Simulation summary

RPA@r²SCAN predicts that InP (Pm-3m) has a formation energy from the elements of 0.3 eV atom⁻¹. In experiments on InP (F-43m), the formation enthalpy is -88.7 kJ/mol, or -0.46 eV/atom (298 K).
PET-OMat-S (machine-learned potential) gives AlGaS2Se (Cm) a cell volume per atom of 24 Å3/atom.
DFT (LDA) gives Sc2FeGa4Sn2 (I4/mmm) (+1.5% biaxial strain in the (001) plane, other dimensions held) (remark: doubtful) a DOS within ~0.2 eV of EF of 0.261 states/eV per atom.
AM05 predicts that InAl3SbAs3 (P3m1) (+2% biaxial strain in the (0001) plane, other dimensions held) has a calculated lowest direct band-gap energy E_dir of 0.385 eV.